Relaxed structures from a DFT study of HCOO adsorbed on Mo(110) precovered with 1.8 CH2CHCHCH2 per nm²

They can include metastable forms and reference structures, such as a clean host or a free molecule. Learned potentials proposed many of the starting structures, and made any amorphous part.

A slab (C9H13Mo64O2), relaxed in rev-vdW-DF2 with the first 32 atoms held:
88
Lattice="10.9074 0 0 -3.6358 10.2836 0 0 0 22.5" pbc="T T F"
Mo 0 0 6
Mo 2.727 0 6
Mo 5.454 0 6
Mo 8.181 0 6
Mo -0.909 2.571 6
Mo 1.818 2.571 6
Mo 4.545 2.571 6
Mo 7.272 2.571 6
Mo -1.818 5.142 6
Mo 0.909 5.142 6
Mo 3.636 5.142 6
Mo 6.363 5.142 6
Mo -2.727 7.713 6
Mo 0 7.713 6
Mo 2.727 7.713 6
Mo 5.454 7.713 6
Mo 0.909 1.285 8.226
Mo 3.636 1.285 8.226
Mo 6.363 1.285 8.226
Mo 9.089 1.285 8.226
Mo 0 3.856 8.226
Mo 2.727 3.856 8.226
Mo 5.454 3.856 8.226
Mo 8.181 3.856 8.226
Mo -0.909 6.427 8.226
Mo 1.818 6.427 8.226
Mo 4.545 6.427 8.226
Mo 7.272 6.427 8.226
Mo -1.818 8.998 8.226
Mo 0.909 8.998 8.226
Mo 3.636 8.998 8.226
Mo 6.363 8.998 8.226
Mo 8.187 0.025 10.433
Mo 3.659 5.152 10.441
Mo 0.015 7.73 10.42
Mo 7.276 10.249 10.408
Mo 2.714 0.014 10.475
Mo 5.455 0.009 10.479
Mo 10.003 2.548 10.494
Mo 1.796 2.584 10.518
Mo 4.538 2.576 10.459
Mo 7.248 2.566 10.454
Mo -1.796 5.111 10.482
Mo 0.894 5.138 10.481
Mo 6.347 5.15 10.487
Mo -2.7 7.692 10.468
Mo 2.752 7.695 10.451
Mo 5.465 7.712 10.463
Mo 1.848 6.447 12.536
Mo 0.844 1.236 12.647
Mo 9.106 1.208 12.553
Mo 6.262 1.312 12.632
Mo 5.425 3.849 12.62
Mo 8.162 3.807 12.586
Mo 2.804 3.857 12.581
Mo -1.855 8.933 12.602
Mo 0.921 9.016 12.59
Mo 6.416 8.953 12.559
Mo 3.643 1.253 12.705
Mo -0.894 6.427 12.697
Mo 7.263 6.422 12.653
Mo 3.643 9.021 12.666
Mo 4.504 6.462 12.773
Mo -0.023 3.891 12.899
O 2.227 1.423 14.316
O 1.589 3.688 14.392
C 6.985 0.023 14.552
C 1.259 2.367 14.556
H 8.245 3.806 14.646
C 9.387 3.858 14.626
C -1.933 6.35 14.586
C 3.144 6.45 14.596
C -1.341 7.696 14.582
C 2.764 8.956 14.626
H 2.015 6.399 14.664
H 6.224 0.822 14.772
C -1.027 5.219 14.805
H 7.882 6.227 14.831
C 3.666 7.804 14.761
H -2.101 8.498 14.769
H 1.698 8.847 14.927
H 7.907 0.205 15.122
H 3.54 5.653 15.236
H -0.452 7.852 15.209
H 9.734 3.096 15.332
H 4.565 7.944 15.373
H 0.707 2.165 15.487
H -0.172 5.375 15.474

A slab (C9H13Mo64O2), relaxed in rev-vdW-DF2 with the first 32 atoms held:
88
Lattice="10.9074 0 0 -3.6358 10.2836 0 0 0 22.5" pbc="T T F"
Mo 0 0 6
Mo 2.727 0 6
Mo 5.454 0 6
Mo 8.181 0 6
Mo -0.909 2.571 6
Mo 1.818 2.571 6
Mo 4.545 2.571 6
Mo 7.272 2.571 6
Mo -1.818 5.142 6
Mo 0.909 5.142 6
Mo 3.636 5.142 6
Mo 6.363 5.142 6
Mo -2.727 7.713 6
Mo 0 7.713 6
Mo 2.727 7.713 6
Mo 5.454 7.713 6
Mo 0.909 1.285 8.226
Mo 3.636 1.285 8.226
Mo 6.363 1.285 8.226
Mo 9.089 1.285 8.226
Mo 0 3.856 8.226
Mo 2.727 3.856 8.226
Mo 5.454 3.856 8.226
Mo 8.181 3.856 8.226
Mo -0.909 6.427 8.226
Mo 1.818 6.427 8.226
Mo 4.545 6.427 8.226
Mo 7.272 6.427 8.226
Mo -1.818 8.998 8.226
Mo 0.909 8.998 8.226
Mo 3.636 8.998 8.226
Mo 6.363 8.998 8.226
Mo -1.791 5.136 10.437
Mo 3.661 5.15 10.45
Mo 1.798 10.28 10.446
Mo 7.263 10.253 10.449
Mo 2.72 0.018 10.487
Mo 8.17 0.005 10.485
Mo -0.902 2.55 10.483
Mo 1.82 2.578 10.489
Mo 4.536 2.562 10.457
Mo 7.258 2.567 10.461
Mo 0.917 5.122 10.459
Mo 6.388 5.143 10.45
Mo -2.717 7.71 10.452
Mo -0.011 7.697 10.455
Mo 2.718 7.723 10.464
Mo 5.455 7.712 10.456
Mo 0.823 1.223 12.644
Mo 6.376 1.341 12.628
Mo 3.664 1.352 12.65
Mo 8.3 3.832 12.552
Mo 2.775 3.939 12.626
Mo -0.855 6.401 12.604
Mo 4.569 6.416 12.606
Mo 7.225 6.41 12.601
Mo 1.869 6.499 12.603
Mo 3.678 8.937 12.63
Mo 6.322 8.97 12.607
Mo 9.055 1.2 12.708
Mo 0.071 3.914 12.701
Mo 5.486 3.89 12.711
Mo -1.856 8.854 12.678
Mo 0.889 9.084 12.674
O 2.225 1.5 14.286
O 1.449 3.708 14.348
C 7.045 3.265 14.426
C 5.851 5.441 14.444
C 1.191 2.369 14.533
H 8.006 3.92 14.516
C 1.978 8.129 14.461
C 7.349 1.816 14.604
H 6.848 5.968 14.646
C -1.232 7.695 14.595
H -0.64 6.742 14.722
H 1.822 7.043 14.736
H 3.001 8.427 14.802
C -0.452 8.905 14.825
H 8.425 1.665 14.888
C 5.888 4.017 14.853
C 0.961 9.071 14.91
H 5.06 6.02 14.965
H -2.151 7.625 15.189
H -1.01 9.761 15.22
H 6.749 1.261 15.345
H 1.307 10.006 15.357
H 0.655 2.153 15.468
H 5.163 3.619 15.568

A slab (C9H13Mo64O2), relaxed in rev-vdW-DF2 with the first 32 atoms held:
88
Lattice="10.9074 0 0 -3.6358 10.2836 0 0 0 22.5" pbc="T T F"
Mo 0 0 6
Mo 2.727 0 6
Mo 5.454 0 6
Mo 8.181 0 6
Mo -0.909 2.571 6
Mo 1.818 2.571 6
Mo 4.545 2.571 6
Mo 7.272 2.571 6
Mo -1.818 5.142 6
Mo 0.909 5.142 6
Mo 3.636 5.142 6
Mo 6.363 5.142 6
Mo -2.727 7.713 6
Mo 0 7.713 6
Mo 2.727 7.713 6
Mo 5.454 7.713 6
Mo 0.909 1.285 8.226
Mo 3.636 1.285 8.226
Mo 6.363 1.285 8.226
Mo 9.089 1.285 8.226
Mo 0 3.856 8.226
Mo 2.727 3.856 8.226
Mo 5.454 3.856 8.226
Mo 8.181 3.856 8.226
Mo -0.909 6.427 8.226
Mo 1.818 6.427 8.226
Mo 4.545 6.427 8.226
Mo 7.272 6.427 8.226
Mo -1.818 8.998 8.226
Mo 0.909 8.998 8.226
Mo 3.636 8.998 8.226
Mo 6.363 8.998 8.226
Mo 2.752 0.003 10.431
Mo 8.221 0.003 10.443
Mo 4.547 2.557 10.441
Mo 7.274 2.595 10.445
Mo 0.877 5.127 10.44
Mo -1.813 5.177 10.444
Mo 6.352 5.155 10.442
Mo 1.824 10.245 10.439
Mo 1.826 2.571 10.469
Mo 9.994 2.574 10.464
Mo 3.631 5.142 10.499
Mo -2.718 7.702 10.476
Mo 0.01 7.717 10.502
Mo 2.731 7.705 10.493
Mo 5.446 7.71 10.482
Mo -3.617 10.281 10.497
Mo 6.429 1.256 12.495
Mo 0.856 1.301 12.641
Mo 3.711 1.274 12.587
Mo 0.01 3.834 12.58
Mo 2.698 3.809 12.594
Mo 8.172 3.78 12.607
Mo 7.217 6.39 12.591
Mo 3.713 9.037 12.637
Mo 9.152 1.311 12.711
Mo 5.41 3.846 12.706
Mo -0.99 6.399 12.726
Mo 1.743 6.36 12.658
Mo 4.548 6.411 12.698
Mo -1.78 9.024 12.681
Mo 6.356 9.039 12.668
Mo 1.001 9.064 12.679
O 3.114 6.587 14.321
O 2.359 8.81 14.339
C 6.533 2.568 14.404
C 4.087 2.952 14.427
H 6.211 1.452 14.462
C 2.088 7.474 14.549
H 3.963 1.829 14.62
C 8.003 2.717 14.584
C 8.562 6.42 14.578
C -2.777 8.917 14.588
C -2.19 10.263 14.582
H 7.435 6.329 14.699
H 0.689 0.785 14.783
C 5.438 3.406 14.842
C -1.864 7.787 14.758
H 7.039 8.784 14.832
H 8.467 1.735 14.874
H 3.268 3.476 14.961
H 2.348 0.132 15.188
H -1.895 5.646 15.212
H 8.357 3.464 15.316
H -0.986 7.95 15.394
H 1.552 7.28 15.49
H 5.563 4.204 15.579

A slab (C9H13Mo64O2), relaxed in rev-vdW-DF2 with the first 32 atoms held:
88
Lattice="10.9074 0 0 -3.6358 10.2836 0 0 0 22.5" pbc="T T F"
Mo 0 0 6
Mo 2.727 0 6
Mo 5.454 0 6
Mo 8.181 0 6
Mo -0.909 2.571 6
Mo 1.818 2.571 6
Mo 4.545 2.571 6
Mo 7.272 2.571 6
Mo -1.818 5.142 6
Mo 0.909 5.142 6
Mo 3.636 5.142 6
Mo 6.363 5.142 6
Mo -2.727 7.713 6
Mo 0 7.713 6
Mo 2.727 7.713 6
Mo 5.454 7.713 6
Mo 0.909 1.285 8.226
Mo 3.636 1.285 8.226
Mo 6.363 1.285 8.226
Mo 9.089 1.285 8.226
Mo 0 3.856 8.226
Mo 2.727 3.856 8.226
Mo 5.454 3.856 8.226
Mo 8.181 3.856 8.226
Mo -0.909 6.427 8.226
Mo 1.818 6.427 8.226
Mo 4.545 6.427 8.226
Mo 7.272 6.427 8.226
Mo -1.818 8.998 8.226
Mo 0.909 8.998 8.226
Mo 3.636 8.998 8.226
Mo 6.363 8.998 8.226
Mo 0.001 0.012 10.43
Mo 4.563 2.593 10.44
Mo 0.006 7.743 10.43
Mo 5.457 0.017 10.465
Mo -0.886 2.587 10.466
Mo 1.823 2.578 10.484
Mo 7.27 2.55 10.453
Mo -1.815 5.141 10.489
Mo 3.627 5.141 10.45
Mo 6.361 5.141 10.485
Mo 0.915 5.155 10.455
Mo 2.694 7.7 10.465
Mo 5.45 7.695 10.475
Mo 8.16 7.705 10.494
Mo -0.9 10.278 10.459
Mo 4.566 10.275 10.452
Mo 9.067 1.189 12.606
Mo 0.875 1.283 12.634
Mo 5.497 3.843 12.599
Mo 8.099 3.842 12.602
Mo 2.645 3.884 12.622
Mo -0.838 6.406 12.582
Mo 1.831 6.412 12.585
Mo -1.836 9.038 12.56
Mo 3.531 8.998 12.557
Mo 3.65 1.319 12.676
Mo 6.416 1.321 12.656
Mo -0.051 3.794 12.735
Mo 4.612 6.413 12.653
Mo 7.303 6.425 12.727
Mo 6.352 8.939 12.741
Mo 0.827 9.04 12.743
O 9.425 3.924 14.35
O -2.034 6.21 14.347
C 4.746 9.623 14.435
C -1.098 5.23 14.527
C 5.929 7.441 14.531
H 3.784 8.97 14.522
C 8.07 0.785 14.573
C 2.68 1.237 14.594
C 3.272 2.585 14.562
C -0.544 9.019 14.583
H 4.907 6.942 14.686
H -1.672 8.925 14.668
C 3.582 0.096 14.771
H 1.592 1.119 14.848
H 2.509 3.39 14.754
H 6.997 0.949 14.857
C 5.892 8.875 14.887
H 6.667 6.875 15.121
H 4.172 2.76 15.168
H -0.117 8.228 15.21
H 8.688 1.395 15.256
H 4.46 0.249 15.409
H -0.471 5.385 15.416
H 6.61 9.292 15.599

A slab (C9H13Mo64O2), relaxed in rev-vdW-DF2 with the first 32 atoms held:
88
Lattice="10.9074 0 0 -3.6358 10.2836 0 0 0 22.5" pbc="T T F"
Mo 0 0 6
Mo 2.727 0 6
Mo 5.454 0 6
Mo 8.181 0 6
Mo -0.909 2.571 6
Mo 1.818 2.571 6
Mo 4.545 2.571 6
Mo 7.272 2.571 6
Mo -1.818 5.142 6
Mo 0.909 5.142 6
Mo 3.636 5.142 6
Mo 6.363 5.142 6
Mo -2.727 7.713 6
Mo 0 7.713 6
Mo 2.727 7.713 6
Mo 5.454 7.713 6
Mo 0.909 1.285 8.226
Mo 3.636 1.285 8.226
Mo 6.363 1.285 8.226
Mo 9.089 1.285 8.226
Mo 0 3.856 8.226
Mo 2.727 3.856 8.226
Mo 5.454 3.856 8.226
Mo 8.181 3.856 8.226
Mo -0.909 6.427 8.226
Mo 1.818 6.427 8.226
Mo 4.545 6.427 8.226
Mo 7.272 6.427 8.226
Mo -1.818 8.998 8.226
Mo 0.909 8.998 8.226
Mo 3.636 8.998 8.226
Mo 6.363 8.998 8.226
Mo 1.795 2.582 10.437
Mo 5.462 7.693 10.418
Mo -0.915 10.282 10.45
Mo 0.024 0 10.458
Mo 5.454 0.006 10.453
Mo 4.527 2.568 10.45
Mo 7.25 2.56 10.453
Mo 9.985 2.586 10.469
Mo 3.649 5.142 10.464
Mo 6.378 5.145 10.455
Mo 9.084 5.138 10.492
Mo 0.894 5.165 10.481
Mo 2.733 7.705 10.481
Mo 8.177 7.699 10.498
Mo 0.006 7.75 10.455
Mo 4.559 10.266 10.471
Mo 2.609 3.881 12.547
Mo 9.077 1.241 12.621
Mo 0.9 1.343 12.573
Mo 3.709 1.298 12.595
Mo 6.404 1.276 12.621
Mo 8.149 3.796 12.638
Mo 4.543 6.353 12.617
Mo 0.95 9.021 12.599
Mo 3.606 9.057 12.629
Mo -0.061 3.827 12.704
Mo 5.429 3.809 12.706
Mo 7.255 6.37 12.662
Mo -0.824 6.503 12.653
Mo 1.849 6.505 12.703
Mo 6.351 8.96 12.671
Mo -1.812 9.139 12.72
O 8.668 6.285 14.307
C 5.081 2.253 14.435
O 9.457 4.077 14.355
C 3.855 4.407 14.423
H 2.905 3.736 14.508
C 1.34 0.079 14.569
H 4.093 1.708 14.634
C -1.205 5.417 14.555
C 3.538 5.853 14.579
C 5.049 8.947 14.571
C 6.121 9.944 14.585
H 1.043 1.172 14.68
C 7.487 9.449 14.747
H 9.529 0.733 14.826
C 5.022 3.673 14.849
H 2.454 5.994 14.847
H 4.033 9.378 14.777
H 5.882 1.682 14.953
H 5.221 8.042 15.163
H -1.414 10.209 15.204
H 4.116 6.41 15.335
H 7.63 8.552 15.361
H -0.669 5.63 15.49
H 5.747 4.085 15.557
